Calculated properties

With HSE06 on r²SCAN geometries, we obtain for an In atom (bonded to 6 O; 3.53 Å from the defect) at an O vacancy holding one H (charge +1; as H on metal; the missing O was bonded to 2 In and 1 Ga; nearest metals Ga at 1.9 Å, In at 2.1 Å, In at 2.7 Å, In at 3.3 Å and In at 3.5 Å) in amorphous In-Ga oxide (In:Ga = 2:1) (remark: such values missed their lab check, which had only other elements; a learned potential made the glass) an indium-115 quadrupolar coupling C_Q of 107 MHz.
Calculations on antipolar orthorhombic ZrO2 (space group Pbca) in which yttrium substitutes for 3.12% of the cations and chlorine for 1.56% of the anions (cell and ions relaxed to zero stress, single Zr31YO63Cl SQS cell) with r²SCAN+rVV10 (remark: not checked against measurements) yield a relative energy (polar Pca2_1 phase = 0) of -15.8 meV per formula unit.
Calculations on a Ga dangling bond (backed by three As) near the interface of Al2O3 on In0.5Ga0.5As(110) (1.2 Å into the In0.5Ga0.5As from interface 1, the upper (110) face of In0.5Ga0.5As against Al2O3, total charge 0, reaction: Ga• + NH3 → Ga-NH2 + H) with r²SCAN+rVV10 (remark: one path at one site in one model; the released atom ends up bonded, not free; not checked against measurements) yield an activation energy of the forward reaction of 1.04 eV.
With r²SCAN+rVV10, we obtain for the band of the O-H stretch of weakly hydrogen-bonded OH bonded to Si (the 3rd highest in wavenumber of 3 such; one mode per cell) at the reacting site after the step Zr-O-H* + HfCl4 → Zr-O-HfCl3* + HCl (earlier: ZrCl4 binds at O-H and loses Cl as HCl, then H2O replaces the grafted group's Cl with OH, releasing HCl (three times)) on hydroxylated α-cristobalite SiO2(101) (single silanols, 4.9 OH/nm²) (simulation cell of 1.6 nm²) (remark: not checked against measurements; the product may have lower forms) an out-of-plane IR intensity per cell of 160 km/mol.
With HSE, we obtain for interstitial Cl in a stack of amorphous HfO2 sandwiched between TiN(001) electrodes (interface 1, 2.3 Å from the electrode's surface plane, 8.6×10¹³ /cm²) (remark: one site in one model; the defect moves or rebonds away from this site; includes a wider rearrangement of the stack; only its sign was checked against measurements) a ΔΦe, positive for increasing effective work function of 0.07 eV.
With r²SCAN+rVV10//rev-vdW-DF2, we obtain for CH3OH* → CH3O* + H* on Rh(111) with 2.5 Me-amd per nm² (1.57 nm² cell, Me-amd: N,N'-dimethylacetamidinate) (remark: the same calculation in rev-vdW-DF2 missed its lab check on clean surfaces' barriers; the slab's lower magnetic state isn't used) an Ea from the adsorbed reactant of 0.70 eV and a reverse barrier height, Eb,rev, from products at infinite separation on the surface of 0.90 eV.
With r²SCAN, we obtain for an O atom (bonded to 1 Ga and 3 Zn; to 1 Ga and 2 Zn without the defect; 2.71 Å from the defect) at interstitial H (charge +1; as a hydroxyl; nearest metals Ga at 2.3 Å, Zn at 2.4 Å, Zn at 2.5 Å, Ga at 2.7 Å and Ga at 2.8 Å) in amorphous ternary oxide containing gallium and zinc in a mole ratio of 1 to 1 (remark: not checked against measurements; a learned potential made the glass; without the cell's charged background, about 0.2 eV higher per unit of positive charge; with the core hole its sign may differ) an initial-state O 1s binding energy relative to the average for oxygen in the defect-free film of 0.43 eV and a ΔEB(O 1s, initial state) with respect to the same site in the defect-free cell of 0.16 eV.
With GGA-PBEsol, we obtain for Ni2Al3 in P-3m1 (D5₁₃ lattice, sheared in [-12-10] on (0001) with the cell free to relax all other stresses) (remark: not checked against measurements; the indices depend on the axes' setting, which may be turned 180° about c from the usual one) an engineering shear strain γm corresponding to the stress maximum of 18.6 %.
Calculations on Ge on Si's site next to Pt on Si's site in diamond cubic Si in Fd-3m (net spin 0 μB at charge +2 and 1 μB at charge +1) with HISS (remark: the pair isn't bound at some charges; this method missed its lab check) yield a (+2/+1) double donor level above the valence band of 0.14 eV and a (+2/+1) double donor level below the conduction band of 1.28 eV.
Calculations on InP:Zr (F-43m, N_Zr = 6.1×10²⁰ cm⁻³, 3.12% of In sites) (ordered array of neutral impurities with -42m local symmetry, at the pure host's r2SCAN+rVV10 lattice parameters) with r²SCAN (remark: not checked against measurements; another form is close in energy, and other methods may prefer it; dopant states pin the Fermi level, so the carrier count is an estimate) yield a spin-orbit correction to the Fermi energy measured from the conduction band minimum of the undoped host with rigid bands at the same electron density of -0.002 eV.
Calculations on an O atom (bonded to 2 Ga and 1 Zn; 3.29 Å from the defect) at an O vacancy with one H 2.8 Å away (charge -1; as H on metal; the missing O was bonded to 1 In, 1 Ga and 2 Zn; the metals nearest to the vacant site are Ga at 1.5 Å, In at 1.8 Å, Zn at 2.7 Å, Zn at 2.9 Å and Zn at 3.0 Å) in In-Ga-Zn oxide (amorphous, 3:1:2 metal atomic ratio) with r²SCAN (remark: such values missed their lab check; a learned potential made the glass; it may ionize in a larger cell; metals trap two of the electrons, and in HSE06 such forms are almost never as stable as charge +1) yield a ¹⁷O quadrupole coupling C_Q (eQV_zz/h) of 5.31 MHz and an electric-field-gradient (EFG) asymmetry η of 0.37.
With HSE, we obtain for a vanadium-on-Si substitution complexed with an interstitial H atom in 4H-silicon carbide in P6_3mc (4H polytype, charge -1, spin 1/2, on the hexagonal site of Si, about Cs symmetry, nucleus: H with 1 V at 1.66 Å and 2 Si at 1.86 to 1.91 Å, part of the defect, 1.66 Å from the atom with the most spin) (remark: a mean over unlike nuclei or directions) an isotropic hyperfine constant a of the ¹H nucleus of -31.3 MHz, a ¹H dipolar hyperfine coupling T (A∥ = a_iso + 2T) of 16.9 MHz, a local spin population from Voronoi analysis of 0.022 electrons, a site-projected net spin of s character (PAW sphere) of -0.008 electrons and an integrated p spin density inside the atomic PAW sphere of 0.001 electrons.
With HSE, we obtain for an interstitial Pd atom (Pd(i)) in normal spinel magnesium aluminate a r_min(Pd–O), charge state q = +3 of 1.98 Å, a r_min(Pd–O), charge state q = +2 of 2.03 Å, a r_min(Pd–O), charge state q = +1 of 1.87 Å, a r_min(Pd–O), charge state q = 0 of 1.90 Å and a r_min(Pd–O), charge state q = -2 of 2.21 Å.
With r²SCAN + T-matrix, we obtain for a C-on-O substitution (C(O)) in rock-salt magnesium oxide (q = +4, C displaced from the lattice site on relaxation, similar to a vacancy–interstitial complex) (remark: not checked against measurements; the defect's scattering is probably a little low; a charged defect's resonance can depend on the cell's size) a f_res,min from the phonon scattering phase shifts, sharp or broad resonance of 4.7 THz.
With PW6B95-D3(BJ)//ωB97X-D3(BJ), we obtain for the gas-phase protolysis In(OH)2F + H2O → In(OH)3 + HF a ΔrH(298 K) of 32.0 kJ/mol.
With rev-vdW-DF2, we obtain for Ni(acac) adsorbed on Al-terminated NiAl(100) (acac: acetylacetonate) a d_min(Ni–Al), adsorbate Ni to surface Al of 2.33 Å, a shortest nickel-nickel bond from adsorbate to surface of 2.74 Å, a d_min(O–Al), adsorbate O to surface Al of 1.76 Å, a d_min(C–Al), adsorbate C to surface Al of 2.08 Å, a largest C-C bond length inside the adsorbate of 1.54 Å and an intra-adsorbate Ni–O bond length of 2.12 Å.
Calculations on the reactant complex (RC) of the protolysis MoCl3F(g) + HF(g) → MoCl2F2(g) + HCl(g) (S = 1) with r²SCAN-D4//ωB97X-D3(BJ) (remark: not checked against measurements) yield a relative enthalpy at 298 K (vs. separated reactants) of -33.0 kJ/mol.
With HSE06 at r²SCAN's lattice, we obtain for an interstitial H atom (H(i)) in C-type scandium oxide (charge -1, C3 symmetry, local vibrational mode: the 2nd highest of 2) an ω_harm (80-site cell, 1 k-point) of 949 cm-1.
With r²SCAN-D4/SMD//B3LYP-D4, we obtain for the aqueous oxidation of the Si-H bond of Si(SiH3)2F-H (a cluster model of silicon) by H2O2 with NH3 (3 further explicit waters, etchant at 1 mol/L, its parts already together, multistep oxidation) (remark: this method missed its lab check; no saddle was found, so a constrained structure stands in for it) a G_rel of the Si–O bond-forming, H-transfer transition state TS1 (25 °C, zero at separated reactants) of 33.2 kJ/mol.
Calculations on the gas-phase ligand exchange SiH(N(CH3)2)3 + AlCl3 → SiCl(N(CH3)2)3 + AlHCl2 with PW6B95-D3(BJ)//ωB97X-D3(BJ) (remark: not checked against measurements; the saddle lies below the separated products) yield a singlet TS enthalpy relative to isolated reactants (T = 298 K) of 7.0 kJ/mol.
With ωB97M-V with measured sublimation enthalpies, we obtain for the reaction WOCl4(g) + 1/2 (CH3)2NNH2(g) → W(s) + CO(g) + 1/2 N2(g) + 4 HCl(g) (remark: this method missed its lab check) a ΔH_298K for the reaction of 1.21 eV.
Calculations on a C-on-Se substitution (C(Se)) in rhombohedral bismuth selenide (at the 6c position, 3 × Bi at ⟨d⟩ = 2.85 Å) with DD-RSH-CAM (remark: this charge state isn't settled) yield a r_min(C–Se), charge state q = +6 of 1.83 Å, a distance of the C atom from the lattice site, charge +6 of 3.27 Å, a r_min(C–Se), charge state q = +5 of 1.85 Å, a distance of the C atom from the lattice site, charge +5 of 2.57 Å, a r_min(C–Se), charge state q = +4 of 1.85 Å and a distance of the C atom from the lattice site, charge +4 of 2.58 Å.
Calculations on an added Cl atom (bonded to 1 Si at 2.00 Å; 4.9 Å into the amorphous SiO2 from the interface) at a Si dangling bond (backed by three O) with added Cl (charge 0; 4.6 Å into the amorphous SiO2 from the interface) in a stack of SiO2/Si0.75Ge0.25(110) stack with the Si0.75Ge0.25 coherently strained to silicon with HSE06 ΔSCF (remark: atoms' shifts narrowly missed their lab check; one small model of the interface) yield a Cl 2p3/2 BE referenced to the Si0.75Ge0.25 VBM (calibrated to a single experimental peak) of 199.42 eV.
With LAK on r²SCAN geometries, we obtain for an O atom (bonded to 2 In and 2 Zn; 2.78 Å from the defect) at an O vacancy (charge +2; the missing O was bonded to 2 In and 2 Zn; nearest metals In at 2.4 Å, Zn at 2.5 Å, Zn at 2.7 Å, In at 2.8 Å and Zn at 2.9 Å) in amorphous ternary oxide containing indium and zinc in a mole ratio of 1 to 2 (remark: such values missed their lab check; a learned potential made the glass; includes a lasting rearrangement of the glass) a ¹⁷O quadrupole coupling C_Q (eQV_zz/h) of 2.50 MHz.
Calculations on the reaction AlH(CH3)2* → Al(CH3)2* + H* on Al/Sc-terminated Al3Sc(111) precovered with 3.0 (Cp) per nm² (A = 2.03 nm²) with harmonic transition-state theory on r²SCAN+rVV10//rev-vdW-DF2 (remark: the same calculation in rev-vdW-DF2 missed its lab check on clean surfaces' barriers; the surface itself rearranges; may include a further rebuilding of the surface) yield a log₁₀ of the forward rate constant kf (s⁻¹) at 200 °C of 12.8, a log₁₀ of the forward rate constant kf (s⁻¹) at 300 °C of 12.8, a log₁₀ of the forward rate constant kf (s⁻¹) at 400 °C of 12.8, a log10 kb (s⁻¹ per site, unit coverages) at 300 °C of 10.2 and a base-10 logarithm of the reaction probability per incident gas molecule at 300 °C, if not blocked by the layer of 0.0.
With r²SCAN+rVV10, we obtain for the added Al atom (originally bonded to 5 F) carrying 1 NH2 (the surface has 1 F fewer) on α-AlF3(01-12) with one extra AlF3 formula unit (cell area 1.92 nm²) an atomic charge of Al from Bader analysis of 2.61 e, a sum of the Bader charges of the ligands of -0.77 e, a Δz(Al), outward positive of 0.04 Å, a shortest bond distance from the Al atom to the surface of 1.86 Å and a remaining surface coordination of the Al atom, ligands excluded of 3.
Calculations on the Be–Be complex (Be(Al)–Be(Al)) in w-aluminum nitride (Cs geometry, charge q = -1) with HSE06 at r²SCAN's lattice yield an avg. Be–N separation (3 N neighbours, Be of the defect nearer to its closest N) of 1.720 Å and an average distance to 3 neighbouring N atoms from the defect Be whose closest N is further away of 1.800 Å.
Calculations on one impact of a neutral 50 eV Ar atom on Mo(110)-(2×1)-O, 0.5 ML O in threefold hollow sites (incident along the normal, on a line that passes 0.97 Å from Mo 0.1 Å below the top and 1.70 Å from Mo at the top, slab at 0 K, depths below the host's highest atom, negative above it) with r²SCAN molecular dynamics (remark: one trajectory, not a mean) yield a change in potential energy ΔU at t = 23 fs of 25.88 eV, a change in potential energy ΔU at t = 32.4 fs of 17.39 eV, a change in potential energy ΔU at t = 60 fs of 22.97 eV, a change in potential energy ΔU at t = 73.2 fs of 23.39 eV, a change in potential energy ΔU at t = 86.1 fs of 26.80 eV and a change in potential energy ΔU at t = 111.7 fs of 32.23 eV.
Calculations on F on O's site next to Mg on Al's site in rhombohedral LaAlO3 in R-3c (in its lowest form at each charge) with HSE (remark: not checked against measurements) yield a (+2/+1) double donor level above the valence band of 0.09 eV.
With CCSD(T) with measured sublimation enthalpies and rev-vdW-DF2's formation energy of the solid, we obtain for the reaction NiCp2(g) + 3 SiH2Cl2(g) → NiSi(s) + 2 CpH(g) + 2 SiHCl3(g) + H2(g) a ΔH_298K for the reaction of -1.50 eV.
With rev-vdW-DF2, we obtain for the reaction AlH2(acac)* → AlH(acac)* + H* on Al/Cu-terminated θ-CuAl2(101) (acac: acetylacetonate) (remark: this method missed its lab check; the surface itself rearranges) an Ea from the adsorbed reactant of 0.15 eV and a TS energy vs. gas-phase reactant of -1.40 eV.
Calculations on an O atom (neighbours Ga at 1.79 Å (which has 4 O), Zn at 1.93 Å (5 O), In at 2.02 Å (4 O); 2.49 Å from the defect) at an O vacancy with one H 2.4 Å away (charge 0; as H on metal; the missing O was bonded to 2 In, 1 Ga and 1 Zn; the metals nearest to the vacant site are In at 2.0 Å, In at 2.1 Å, Ga at 2.2 Å, Zn at 2.5 Å and Zn at 3.6 Å) in In-Ga-Zn oxide (amorphous, 1:3:2 metal atomic ratio) with r²SCAN (remark: not checked against measurements; a learned potential made the glass; this form is never the stable one in HSE06) yield a ¹⁷O a_iso of -30.0 MHz, a principal value of A(¹⁷O) with the smallest magnitude of -19.6 MHz, an intermediate-magnitude ¹⁷O A-tensor principal component of -19.7 MHz and a ¹⁷O hyperfine coupling Azz (largest-magnitude principal value) of -50.7 MHz.